Relaxed structures from a DFT study of interstitial O near the interface of SiO2 on the polar faces of 4H-SiC

They can include metastable forms and reference structures, such as a clean host or a free molecule. Learned potentials proposed many of the starting structures, and made any amorphous part.

A periodic cell (C91H8O64Si120, charge +2), relaxed in r2SCAN:
283
Lattice="11.0972 0 0 -0.4268 11.089 0 -0.8096 0.6209 25.9901" pbc="T T T"
C 4.018 4.648 0.502
C 4.93 1.63 0.648
C 10.022 3.097 0.707
C 6.165 6.852 0.702
C 3.128 7.584 0.651
C 8.28 9.025 0.693
C 10.857 0.107 0.753
C 7.954 1.034 0.763
C 1.885 2.378 0.809
C 7.018 3.883 0.778
C 9.251 6.029 0.793
C 0.202 8.245 0.807
C 5.292 9.801 0.773
C 2.311 10.549 0.755
O 1.025 5.347 1.018
Si 3.64 2.889 1.26
Si 5.73 5.131 1.313
Si 2.805 5.863 1.295
Si 7.87 7.32 1.339
Si 4.88 8.072 1.347
Si 7.026 10.306 1.292
Si 1.457 0.638 1.42
Si 6.585 2.168 1.375
Si 0.595 3.558 1.418
Si 8.723 4.311 1.391
Si 1.896 8.819 1.374
Si 9.984 9.488 1.382
Si 4.031 11.035 1.369
Si 9.644 1.357 1.488
Si -0.206 6.585 1.496
C 6.596 2.15 3.246
C 3.627 2.898 3.174
C 5.732 5.11 3.202
C 2.772 5.843 3.174
C 7.891 7.311 3.218
C 4.883 8.068 3.221
C 1.91 8.803 3.247
C 7.038 10.308 3.194
C 4.038 11.032 3.241
C 1.472 0.658 3.279
C 9.611 1.399 3.315
C 0.619 3.62 3.254
C 8.742 4.356 3.252
C -0.214 6.572 3.308
C 10.007 9.52 3.256
Si 6.601 8.568 3.847
Si 6.174 0.425 3.879
Si 3.193 1.172 3.879
Si 0.214 1.888 3.937
Si 8.3 2.631 3.902
Si 5.317 3.386 3.869
Si 2.356 4.118 3.856
Si 10.439 4.845 3.919
Si 7.444 5.593 3.866
Si 4.473 6.345 3.865
Si 1.508 7.081 3.894
Si 9.582 7.812 3.909
Si 3.616 9.307 3.887
Si 0.622 10.022 3.909
Si 8.732 10.752 3.904
C 2.348 4.124 5.746
C 7.451 5.596 5.748
C 4.465 6.345 5.748
C 6.601 8.564 5.737
C 6.177 0.417 5.76
C 3.193 1.173 5.769
C 0.208 1.902 5.798
C 8.305 2.634 5.772
C 5.32 3.383 5.756
C 10.449 4.85 5.779
C 1.501 7.075 5.767
C 9.591 7.81 5.777
C 3.616 9.304 5.77
C 0.628 10.029 5.788
C 8.734 10.76 5.777
Si 1.49 0.67 6.424
Si 9.585 1.399 6.404
Si 6.594 2.138 6.397
Si 3.622 2.891 6.411
Si 0.646 3.63 6.407
Si 8.733 4.362 6.394
Si 5.741 5.111 6.387
Si 2.772 5.845 6.41
Si -0.211 6.582 6.397
Si 7.872 7.328 6.383
Si 4.896 8.071 6.396
Si 1.917 8.802 6.417
Si 10.017 9.536 6.421
Si 7.024 10.28 6.411
Si 4.046 11.027 6.413
C 7.871 7.337 8.25
C 1.487 0.676 8.303
C 9.586 1.397 8.267
C 6.592 2.131 8.271
C 3.623 2.89 8.298
C 0.652 3.634 8.272
C 8.739 4.362 8.259
C 5.738 5.116 8.258
C 2.769 5.846 8.294
C -0.205 6.587 8.261
C 4.898 8.07 8.279
C 1.916 8.803 8.294
C 10.019 9.541 8.294
C 7.025 10.284 8.295
C 4.044 11.026 8.299
Si 7.884 0.923 8.936
Si 1.919 2.406 8.947
Si 10.047 3.112 8.872
Si 7.002 3.862 8.861
Si 4.044 4.613 8.94
Si 1.061 5.353 8.935
Si 9.17 6.12 8.851
Si 6.174 6.837 8.913
Si 3.199 7.573 8.939
Si 0.206 8.307 8.925
Si 8.305 9.051 8.926
Si 5.319 9.79 8.943
Si 2.341 10.53 8.938
Si -0.655 11.272 8.93
Si 4.893 1.657 8.96
C 10.059 3.103 10.727
C 6.995 3.855 10.706
C 9.171 6.127 10.694
C 7.888 0.929 10.84
C 1.917 2.417 10.845
C 4.049 4.617 10.839
C 1.06 5.351 10.836
C 6.176 6.837 10.804
C 3.204 7.577 10.837
C 0.203 8.303 10.809
C 8.306 9.052 10.814
C 5.32 9.792 10.841
C 2.336 10.532 10.819
C -0.659 11.282 10.816
C 4.891 1.657 10.881
Si 8.742 4.362 11.129
Si 1.481 0.683 11.433
Si 5.782 5.1 11.415
Si -0.249 6.569 11.424
Si 7.892 7.307 11.417
Si 1.907 8.808 11.444
Si 10.023 9.551 11.423
Si 9.596 1.434 11.476
Si 6.616 2.171 11.475
Si 3.612 2.908 11.519
Si 0.612 3.629 11.478
Si 2.775 5.853 11.473
Si 4.912 8.069 11.488
Si 7.031 10.286 11.463
Si 4.031 11.006 11.5
C 8.749 4.348 12.851
C 1.486 0.686 13.288
C 5.826 5.089 13.294
C -0.276 6.544 13.324
C 7.911 7.281 13.313
C 1.889 8.806 13.316
C 10.026 9.568 13.29
C 7.032 10.288 13.347
C 9.594 1.463 13.448
C 6.629 2.185 13.406
C 0.575 3.634 13.425
C 2.795 5.87 13.371
C 4.93 8.065 13.427
C 4.029 10.989 13.417
C 3.595 2.928 13.474
Si 7.647 5.447 13.827
Si 8.366 2.888 13.908
Si 10.206 4.802 13.878
Si 4.563 6.309 13.943
Si 1.432 7.081 13.919
Si 9.606 7.826 13.881
Si 0.628 10.054 13.912
Si 6.179 0.434 13.981
Si 3.174 1.157 13.983
Si 0.235 1.884 14.015
Si 5.357 3.421 13.986
Si 2.262 4.203 14.043
Si 6.672 8.538 13.992
Si 8.74 10.79 13.952
Si 3.567 9.227 14.055
C 8.73 4.416 15.175
H 1.275 7.153 15.366
O 9.548 7.967 15.513
O 6.066 0.425 15.597
O 2.97 1.042 15.616
O 5.512 3.634 15.621
O 4.793 6.177 15.576
O 6.999 8.585 15.627
O 0.684 10.223 15.559
O 8.745 10.545 15.586
O 0.436 1.672 15.678
O 2.022 4.493 15.656
O 3.342 8.96 15.676
Si 1.543 0.56 16.239
Si 8.497 9.035 16.156
H 8.711 4.458 16.26
Si 5.192 4.928 16.541
H 10.422 1.737 17.125
Si 2.411 5.155 17.083
O 2.446 6.768 17.119
Si 3.09 8.263 17.132
Si 6.239 0.752 17.151
O 7.469 1.789 17.307
O 3.886 4.595 17.44
O 6.286 5.299 17.671
O 8.764 9.006 17.729
O 1.654 0.437 17.845
O 4.912 1.475 17.752
O 4.548 8.194 17.819
O 6.092 10.423 17.898
O 10.033 1.545 17.992
O 2.101 9.121 18.09
O 1.475 4.566 18.27
Si 8.614 2.175 18.373
O 8.734 3.8 18.492
O 8.963 6.517 18.687
Si 5.587 9.082 18.661
Si 8.401 8.02 18.947
Si 1.493 10.349 18.948
Si 4.587 2.233 19.145
O 6.793 8.087 19.08
O 3.015 2.599 19.264
Si 5.892 5.066 19.264
O 5.496 3.512 19.441
Si 8.703 5.106 19.443
Si 1.901 3.702 19.571
O 0.086 10.039 19.683
O 8.151 1.516 19.788
H 4.854 5.968 19.752
O 4.87 9.57 20.017
O 7.249 5.253 20.14
O 0.568 2.995 20.171
O 2.515 10.699 20.182
O 4.994 1.186 20.303
O 9.071 8.597 20.298
O 9.816 4.893 20.605
Si 4.066 10.791 20.673
O 2.452 4.719 20.755
Si 10.087 9.735 20.816
Si -0.497 3.62 21.21
Si 8.673 1.212 21.271
O 9.244 11.023 21.313
O 9.563 2.511 21.729
O 1.024 6.77 21.7
Si 1.719 5.339 22.036
O -0.26 9.087 22.129
O 7.373 0.984 22.241
O 4.503 10.715 22.243
O 0.447 4.308 22.404
Si 0.136 7.663 22.709
O 9.829 6.803 23.036
Si 5.625 11.562 23.056
O 2.658 5.614 23.337
O 5.262 1.632 23.842
O 8.462 4.401 23.978
Si 9.245 5.809 24.134
O 1.018 7.749 24.101
O 3.974 3.691 24.226
O 9.718 2.074 24.313
O 5.129 5.963 24.321
O 3.871 8.097 24.302
O 6.69 8.222 24.311
O 2.245 9.989 24.312
O 8.694 10.4 24.333
O 6.136 10.644 24.287
O -0.019 11.301 24.317
O 2.667 1.49 24.357
C -0.116 5.025 24.491
Si 3.686 5.207 24.546
Si 4.076 2.193 24.752
Si 5.308 7.501 24.83
Si 2.355 8.456 24.776
Si 7.3 9.69 24.831
O 0.898 4.717 24.854
Si 1.479 11.27 24.896
Si 9.616 11.653 24.876
Si 8.669 3.096 25.007
O 7.384 2.109 25.344
O 8.747 6.706 25.347
H 1.02 2.862 25.718
H 6.223 4.486 25.674
H -0.634 8.823 25.702
H 4.456 10.432 25.67

A periodic cell (C91H8O64Si120), relaxed in r2SCAN:
283
Lattice="11.0972 0 0 -0.4268 11.089 0 -0.8096 0.6209 25.9901" pbc="T T T"
C 4.004 4.684 0.516
C 4.923 1.643 0.649
C 1.909 2.302 0.748
C 6.182 6.869 0.723
C 3.198 7.663 0.661
C 8.272 9.026 0.715
C 10.833 0.123 0.768
C 7.902 0.994 0.767
C 9.884 2.978 0.76
C 7.007 3.896 0.794
C 9.268 6.043 0.829
C 0.184 8.346 0.814
C 5.298 9.822 0.794
C 2.32 10.554 0.754
O 1.161 5.803 1.048
Si 0.537 3.479 1.122
Si 3.609 2.911 1.23
Si 5.719 5.144 1.311
Si 2.812 5.964 1.287
Si 7.015 10.306 1.297
Si 1.457 0.636 1.39
Si 6.575 2.174 1.37
Si 8.722 4.307 1.4
Si 7.886 7.317 1.374
Si 4.902 8.105 1.354
Si 1.908 8.845 1.36
Si 9.971 9.527 1.389
Si 4.028 11.053 1.365
Si 9.581 1.334 1.5
Si -0.182 6.684 1.49
C 0.615 3.664 3.11
C 3.62 2.917 3.158
C 5.733 5.129 3.213
C 2.797 5.885 3.188
C 4.89 8.091 3.238
C 1.908 8.828 3.247
C 7.033 10.321 3.211
C 4.033 11.051 3.245
C 1.466 0.679 3.262
C 9.591 1.402 3.33
C 6.586 2.167 3.252
C 8.733 4.37 3.265
C -0.224 6.619 3.318
C 7.884 7.333 3.253
C 9.996 9.543 3.271
Si 2.333 4.149 3.783
Si 6.168 0.443 3.873
Si 3.183 1.197 3.855
Si 0.21 1.94 3.865
Si 8.294 2.648 3.895
Si 5.306 3.406 3.853
Si 10.452 4.865 3.855
Si 7.444 5.607 3.866
Si 4.477 6.364 3.868
Si 1.508 7.101 3.883
Si 9.579 7.833 3.917
Si 6.599 8.586 3.858
Si 3.613 9.325 3.879
Si 0.616 10.046 3.895
Si 8.726 10.769 3.913
C 2.337 4.142 5.713
C 10.453 4.865 5.749
C 6.172 0.433 5.764
C 3.188 1.19 5.758
C 0.206 1.93 5.761
C 8.298 2.649 5.774
C 5.313 3.399 5.753
C 7.449 5.612 5.757
C 4.468 6.363 5.759
C 1.499 7.096 5.767
C 9.586 7.828 5.791
C 6.597 8.582 5.754
C 3.613 9.32 5.772
C 0.623 10.048 5.785
C 8.728 10.774 5.79
Si 1.482 0.694 6.395
Si 9.587 1.418 6.382
Si 6.588 2.155 6.386
Si 3.61 2.912 6.383
Si 0.643 3.649 6.374
Si 8.738 4.377 6.372
Si 5.739 5.126 6.379
Si 2.767 5.858 6.386
Si -0.212 6.593 6.377
Si 7.869 7.343 6.381
Si 4.892 8.087 6.393
Si 1.912 8.82 6.405
Si 10.014 9.552 6.415
Si 7.02 10.296 6.409
Si 4.039 11.044 6.399
C 1.481 0.691 8.29
C 9.587 1.41 8.258
C 6.588 2.144 8.268
C 3.617 2.904 8.286
C 0.65 3.645 8.257
C 8.741 4.374 8.252
C 5.735 5.127 8.259
C 2.765 5.856 8.286
C -0.208 6.596 8.254
C 7.867 7.348 8.254
C 4.893 8.083 8.283
C 1.912 8.815 8.291
C 10.017 9.553 8.296
C 7.02 10.297 8.299
C 4.039 11.039 8.295
Si 7.002 3.874 8.849
Si 9.169 6.129 8.84
Si 7.883 0.936 8.924
Si 4.888 1.67 8.946
Si 1.914 2.419 8.928
Si 10.047 3.123 8.857
Si 4.04 4.623 8.927
Si 1.058 5.361 8.917
Si 6.17 6.847 8.906
Si 3.194 7.582 8.927
Si 0.203 8.316 8.913
Si 8.302 9.062 8.918
Si 5.314 9.803 8.937
Si 2.335 10.543 8.924
Si -0.658 11.285 8.917
C 10.058 3.109 10.719
C 6.994 3.862 10.7
C 9.169 6.132 10.689
C 7.887 0.937 10.836
C 1.914 2.423 10.837
C 4.046 4.622 10.834
C 1.058 5.356 10.828
C 6.173 6.844 10.801
C 3.2 7.583 10.831
C 0.2 8.309 10.804
C 8.303 9.058 10.812
C 5.316 9.8 10.84
C 2.332 10.54 10.813
C -0.661 11.289 10.811
C 4.888 1.665 10.875
Si 8.741 4.367 11.12
Si 1.479 0.69 11.425
Si 5.779 5.105 11.405
Si -0.25 6.574 11.412
Si 7.889 7.312 11.406
Si 1.904 8.814 11.433
Si 10.021 9.557 11.413
Si 9.595 1.44 11.468
Si 6.614 2.177 11.464
Si 3.609 2.913 11.509
Si 0.61 3.634 11.466
Si 2.772 5.858 11.463
Si 4.908 8.075 11.479
Si 7.029 10.293 11.456
Si 4.027 11.013 11.492
C 8.747 4.348 12.844
C 1.484 0.688 13.283
C 5.824 5.09 13.285
C -0.277 6.544 13.313
C 7.909 7.281 13.303
C 1.887 8.808 13.308
C 10.024 9.569 13.283
C 7.031 10.289 13.343
C 6.627 2.186 13.4
C 0.573 3.634 13.419
C 2.793 5.872 13.365
C 4.927 8.067 13.422
C 4.025 10.992 13.415
C 9.592 1.462 13.45
C 3.592 2.928 13.471
Si 7.645 5.448 13.818
Si 8.364 2.889 13.903
Si 10.205 4.803 13.87
Si 4.563 6.309 13.937
Si 1.43 7.083 13.909
Si 9.605 7.825 13.867
Si 0.626 10.055 13.903
Si 6.177 0.434 13.975
Si 3.169 1.156 13.984
Si 0.235 1.883 14.013
Si 5.355 3.422 13.979
Si 2.26 4.204 14.036
Si 6.671 8.536 13.983
Si 8.737 10.787 13.953
Si 3.565 9.227 14.051
C 8.728 4.417 15.169
H 1.269 7.156 15.355
O 9.55 7.955 15.499
O 6.068 0.417 15.59
O 2.961 1.032 15.618
O 5.514 3.632 15.612
O 2.019 4.488 15.646
O 4.802 6.176 15.567
O 6.999 8.57 15.617
O 0.677 10.216 15.551
O 8.742 10.525 15.586
O 0.439 1.666 15.676
O 3.338 8.956 15.671
Si 1.536 0.545 16.249
Si 8.497 9.013 16.156
H 8.709 4.457 16.255
Si 5.195 4.926 16.537
H 10.41 1.734 17.107
Si 2.407 5.142 17.08
O 2.445 6.757 17.096
Si 3.089 8.249 17.128
Si 6.239 0.719 17.152
O 7.456 1.764 17.32
O 3.886 4.59 17.423
O 6.29 5.289 17.663
O 8.769 8.948 17.723
O 4.899 1.413 17.752
O 4.55 8.17 17.804
O 6.112 10.378 17.866
O 1.209 11.483 17.852
O 10.016 1.483 17.955
O 2.099 9.099 18.088
O 1.472 4.55 18.253
Si 8.614 2.121 18.389
O 8.736 3.743 18.506
Si 5.598 9.051 18.649
O 8.962 6.454 18.688
Si 8.408 7.959 18.948
Si 1.483 10.311 18.97
Si 4.572 2.2 19.134
O 6.795 8.045 19.061
O 3.009 2.584 19.219
Si 5.904 5.027 19.259
O 5.508 3.469 19.388
Si 8.725 5.046 19.473
Si 1.887 3.681 19.569
O 0.093 9.975 19.72
O 8.17 1.42 19.783
H 4.86 5.919 19.75
O 4.877 9.56 19.989
O 0.545 2.941 20.094
O 7.255 5.202 20.138
O 2.523 10.667 20.182
O 4.976 1.169 20.306
O 9.073 8.531 20.291
O 9.833 4.823 20.62
O 2.442 4.681 20.74
Si 4.075 10.766 20.68
Si -0.997 9.636 20.867
Si -0.458 3.548 21.224
Si 8.691 1.136 21.282
O 9.243 10.929 21.333
O 9.59 2.426 21.701
O 1.015 6.674 21.737
Si 1.712 5.243 22.084
O 7.371 0.937 22.227
O -0.274 8.958 22.157
O 4.534 10.668 22.233
O 0.52 4.145 22.378
Si 0.174 7.549 22.801
Si 5.629 11.539 23.071
O 9.963 6.673 23.243
O 2.779 5.593 23.251
O 5.219 1.609 23.796
O 8.533 4.398 24.065
O 1.129 7.79 24.109
O 9.64 2.022 24.313
O 4.036 3.705 24.266
O 3.926 8.154 24.306
O 6.674 8.253 24.291
O 2.295 10.049 24.311
O 8.701 10.369 24.348
O 6.147 10.662 24.318
O -0.024 11.303 24.336
O 2.653 1.526 24.354
Si 9.437 5.737 24.446
O 5.121 5.973 24.366
Si 3.664 5.214 24.559
O 0.875 4.933 24.739
Si 4.075 2.201 24.752
Si 5.33 7.507 24.846
Si 2.419 8.513 24.788
Si 7.303 9.679 24.849
Si 1.483 11.297 24.899
Si 9.601 11.641 24.894
Si 8.614 3.067 25.027
O 7.311 2.069 25.348
C -0.151 5.013 25.393
O 8.55 6.749 25.37
H 1.12 2.87 25.644
H 6.22 4.508 25.69
H -0.659 8.893 25.711
H 4.465 10.444 25.691

A periodic cell (C91H8O64Si120, charge -1, net moment 1 μB), relaxed in r2SCAN:
283
Lattice="11.0972 0 0 -0.4268 11.089 0 -0.8096 0.6209 25.9901" pbc="T T T"
C 1.954 2.363 0.381
Si 0.585 3.671 0.502
C 4.059 4.674 0.513
C 4.935 1.644 0.627
C 9.865 3.069 0.552
C 10.833 0.168 0.733
C 6.148 6.884 0.709
C 3.159 7.647 0.664
C 8.265 9.058 0.705
C 2.298 10.587 0.736
C 7.916 1.037 0.767
C 7.003 3.914 0.801
C 9.2 6.066 0.775
C 0.168 8.33 0.812
C 5.288 9.832 0.785
C 1.055 5.403 0.973
Si 3.584 2.922 1.154
Si 2.776 5.888 1.246
Si 1.447 0.769 1.303
Si 8.738 4.327 1.343
Si 5.725 5.154 1.308
Si 7.865 7.333 1.323
Si 4.868 8.109 1.339
Si 1.881 8.855 1.347
Si 7.014 10.341 1.287
Si 4.013 11.066 1.345
Si 9.634 1.452 1.435
Si 6.576 2.194 1.365
Si -0.218 6.608 1.436
Si 9.978 9.556 1.366
O 0.628 3.107 2.184
C 3.59 2.93 3.128
C 1.466 0.717 3.231
C 8.744 4.381 3.24
C 5.728 5.145 3.211
C 2.792 5.89 3.197
C 7.881 7.346 3.222
C 4.884 8.108 3.229
C 1.902 8.84 3.24
C 7.029 10.342 3.202
C 4.025 11.068 3.236
C 9.603 1.447 3.302
C 6.582 2.184 3.252
C -0.238 6.629 3.309
C 9.996 9.573 3.255
C 0.634 3.659 3.48
Si 3.168 1.216 3.84
Si 5.291 3.415 3.83
Si 7.448 5.618 3.84
Si 6.598 8.6 3.833
Si 6.161 0.459 3.859
Si 8.302 2.668 3.883
Si 2.375 4.178 3.88
Si 10.424 4.906 3.916
Si 4.469 6.383 3.856
Si 1.496 7.104 3.862
Si 9.579 7.853 3.886
Si 3.605 9.341 3.864
Si 0.622 10.076 3.862
Si 8.727 10.808 3.88
Si 0.206 1.918 3.964
C 5.308 3.407 5.747
C 7.449 5.62 5.747
C 6.595 8.591 5.742
C 6.167 0.443 5.759
C 3.18 1.203 5.763
C 0.193 1.894 5.845
C 8.301 2.659 5.777
C 2.361 4.157 5.787
C 10.442 4.883 5.799
C 4.467 6.377 5.759
C 1.496 7.101 5.767
C 9.584 7.842 5.779
C 3.61 9.331 5.768
C 0.624 10.058 5.774
C 8.722 10.789 5.776
Si 1.482 0.688 6.42
Si 9.576 1.417 6.404
Si 6.587 2.165 6.375
Si 3.618 2.916 6.404
Si 0.641 3.644 6.393
Si 8.73 4.387 6.383
Si 5.737 5.135 6.366
Si 2.771 5.877 6.405
Si -0.216 6.611 6.383
Si 7.869 7.353 6.365
Si 4.891 8.098 6.381
Si 1.908 8.827 6.391
Si 10.011 9.566 6.395
Si 7.018 10.305 6.392
Si 4.034 11.056 6.391
C 7.866 7.355 8.249
C 1.487 0.691 8.315
C 9.574 1.414 8.281
C 6.584 2.151 8.269
C 3.62 2.907 8.307
C 0.647 3.652 8.28
C 8.733 4.38 8.267
C 5.733 5.133 8.258
C 2.765 5.871 8.305
C -0.21 6.61 8.265
C 4.892 8.091 8.282
C 1.911 8.824 8.292
C 10.015 9.563 8.29
C 7.018 10.305 8.294
C 4.038 11.046 8.298
Si 9.166 6.137 8.84
Si 7.875 0.941 8.928
Si 1.914 2.423 8.939
Si 10.042 3.129 8.866
Si 6.997 3.879 8.851
Si 4.039 4.632 8.931
Si 1.056 5.371 8.924
Si 6.169 6.854 8.898
Si 3.193 7.594 8.93
Si 0.202 8.328 8.912
Si 8.301 9.07 8.909
Si 5.314 9.81 8.93
Si 2.337 10.546 8.93
Si -0.661 11.291 8.921
Si 4.888 1.674 8.95
C 10.055 3.114 10.732
C 6.989 3.866 10.707
C 9.166 6.138 10.693
C 7.881 0.941 10.844
C 4.043 4.629 10.843
C 1.056 5.363 10.839
C 6.171 6.849 10.801
C 3.198 7.59 10.84
C 0.198 8.317 10.808
C 8.301 9.065 10.81
C 5.315 9.805 10.84
C 2.333 10.543 10.822
C -0.663 11.294 10.819
C 4.886 1.669 10.885
C 1.913 2.429 10.851
Si 8.737 4.373 11.122
Si 1.478 0.694 11.428
Si 5.777 5.111 11.406
Si -0.253 6.581 11.413
Si 7.887 7.319 11.403
Si 1.902 8.819 11.437
Si 10.018 9.563 11.413
Si 9.591 1.444 11.471
Si 6.611 2.182 11.469
Si 3.607 2.918 11.515
Si 0.608 3.641 11.474
Si 2.77 5.864 11.47
Si 4.907 8.08 11.477
Si 7.027 10.297 11.454
Si 4.026 11.017 11.493
C 8.744 4.354 12.848
C 1.483 0.692 13.289
C 5.822 5.095 13.29
C -0.279 6.549 13.317
C 7.907 7.286 13.303
C 1.884 8.812 13.314
C 10.021 9.574 13.287
C 7.029 10.292 13.345
C 6.626 2.189 13.407
C 0.571 3.641 13.432
C 2.79 5.875 13.38
C 4.926 8.07 13.424
C 4.024 10.995 13.415
C 9.59 1.467 13.458
C 3.59 2.933 13.483
Si 7.642 5.454 13.82
Si 8.362 2.894 13.907
Si 10.201 4.809 13.874
Si 4.562 6.314 13.942
Si 1.426 7.088 13.916
Si 9.602 7.83 13.866
Si 0.623 10.059 13.906
Si 6.174 0.435 13.975
Si 3.169 1.159 13.987
Si 0.234 1.888 14.017
Si 5.355 3.426 13.983
Si 6.669 8.54 13.983
Si 3.564 9.231 14.049
Si 8.735 10.79 13.955
Si 2.257 4.208 14.055
C 8.725 4.425 15.174
H 1.261 7.161 15.363
O 9.547 7.956 15.499
O 6.054 0.405 15.589
O 2.964 1.03 15.622
O 5.521 3.635 15.616
O 4.809 6.178 15.573
O 6.996 8.569 15.618
O 0.674 10.219 15.556
O 8.738 10.526 15.59
O 0.444 1.671 15.681
O 2.015 4.483 15.674
O 3.341 8.957 15.67
Si 8.494 9.013 16.156
Si 1.538 0.546 16.252
H 8.705 4.465 16.259
Si 5.205 4.928 16.54
Si 6.243 0.711 17.147
H 10.424 1.752 17.091
Si 2.418 5.139 17.106
O 2.454 6.754 17.098
Si 3.1 8.245 17.123
O 7.464 1.754 17.289
O 3.901 4.587 17.43
O 6.299 5.288 17.668
O 8.768 8.942 17.723
O 4.909 1.407 17.76
O 4.565 8.158 17.788
O 10.027 1.49 17.934
O 6.12 10.371 17.862
O 1.217 11.484 17.854
O 2.115 9.098 18.082
O 1.515 4.578 18.32
Si 8.616 2.104 18.37
O 8.723 3.726 18.507
Si 5.604 9.042 18.641
O 8.963 6.437 18.668
Si 8.412 7.943 18.942
Si 1.487 10.304 18.965
Si 4.592 2.188 19.148
O 6.799 8.036 19.058
O 3.035 2.595 19.245
Si 5.919 5.014 19.264
O 5.541 3.45 19.389
Si 8.732 5.034 19.468
Si 1.917 3.684 19.628
O 8.166 1.365 19.738
O 0.094 9.951 19.694
H 4.864 5.892 19.758
O 4.864 9.544 19.969
O 0.568 2.934 20.115
O 7.268 5.202 20.14
O 2.519 10.662 20.18
O 4.984 1.148 20.311
O 9.086 8.503 20.283
O 9.854 4.811 20.597
Si 4.071 10.745 20.681
O 2.46 4.635 20.849
Si -0.983 9.608 20.857
Si 8.687 1.094 21.245
Si -0.47 3.525 21.225
O 9.257 10.905 21.302
O 9.562 2.402 21.638
O 1.015 6.628 21.769
O -0.246 8.937 22.133
O 7.365 0.877 22.166
Si 1.66 5.19 22.164
O 4.53 10.623 22.226
O 0.467 4.099 22.418
Si 0.129 7.514 22.804
Si 5.633 11.513 23.042
O 9.873 6.673 23.143
O 2.538 5.473 23.488
O 5.245 1.625 23.704
O 8.364 4.397 23.907
O 1.063 7.733 24.127
O 9.481 1.99 24.225
O 4.09 3.697 24.248
O 2.745 1.45 24.282
Si 9.409 5.639 24.312
O 5.065 6.002 24.309
O 3.874 8.169 24.296
O 6.654 8.251 24.306
O 2.179 9.999 24.283
O 8.713 10.354 24.337
O 6.151 10.662 24.298
O -0.038 11.415 24.296
Si 3.67 5.18 24.62
Si 4.126 2.182 24.721
Si 5.284 7.524 24.836
Si 2.353 8.483 24.796
Si 7.306 9.682 24.846
Si 8.479 3.092 24.911
O -0.369 4.897 24.867
Si 1.465 11.304 24.876
Si 9.569 11.679 24.86
O 7.193 2.093 25.324
H 1.388 2.739 25.335
O 8.622 6.675 25.321
H 6.208 4.524 25.696
H -0.661 8.89 25.707
H 4.452 10.451 25.681
